| crystal | space group | system | theory | result |
|---|---|---|---|---|
| CsCl-type AgLa | No. 221 | biaxially strained by +2% in the (001) plane | PET-MAD-S 1.6 (machine-learned potential) | energy relative to the unstrained structure 0.616 meV/atom; mean in-plane normal stress in the tension-positive convention 0.198 GPa |
| Zn₃S₂Se | No. 119 | (001) plane strained biaxially by -1.5%, remaining dimensions unchanged | Stillinger-Weber (force field) | energy relative to the unstrained structure 5.500 meV/atom; mean in-plane normal stress in the tension-positive convention -2.964 GPa |
| In₂GaN₃ | No. 8 | -2.4% [001] uniaxial strain | GFN1-xTB (tight binding) | energy relative to the unstrained structure 2.362 meV/atom; uniaxial stress (tension positive) -1.979 GPa |
| scandium oxide (Sc₂O₃) | No. 167 | -1% [11̄00] uniaxial strain | GGA-PBEsol | energy relative to the unstrained structure 0.825 meV/atom; uniaxial stress (tension positive) -2.288 GPa |